Simulation summary

| compound | symmetry | case | theory | remark | result |
|---|---|---|---|---|---|
| reactant complex of the gas-phase protolysis Sc(MeCp)3 + CH3OH → Sc(CH3O)(MeCp)2 + MeCpH | - | singlet; MeCpH: 1-methylcyclopentadiene | ωB97M-V//ωB97X-D3(BJ) | not checked against measurements | enthalpy at 298 K relative to the separated reactants -58.2 kJ/mol |
| 4H-SiC | P63mc | O on C's site next to interstitial H, on the hexagonal site of C, net spin 0 μB at charge +3 and 1 μB at charge +2 | DD-r2SCAN | one charge is never the lowest (negative U); the pair isn't bound at some charges; such values missed their lab check | relaxation energy (charge +3, from the geometry of charge +2) 0.96 eV; relaxation energy (charge +2, from the geometry of charge +3) 0.84 eV |
| oxygen vacancy near the GeO₂/Ge(001) interface | - | layer: amorphous GeO₂, distance from interface 1: 0.4 Å, bonded atoms: 2 Ge | hybrid DFT (HSE06) | one site in one model; one charge is only metastable; this method missed its lab check; includes rebonding | vertical level above valence band of Ge (charge -1 to 0) 0.14 eV; relaxation energy after the vertical transition (charge -1 to 0) 0.86 eV; mass-weighted displacement ΔQ between the charge states (0/-1) 14.6 amu^½ Å |
| O on N's site near the interface of Si3N4 on the polar faces of GaN | - | 6.0 Å into the GaN from interface 2, the N face, (000-1), of GaN against Si3N4 | DFT (r2SCAN) | one site in one model; shallow levels aren't counted | stable charge across the gap of GaN 1 e |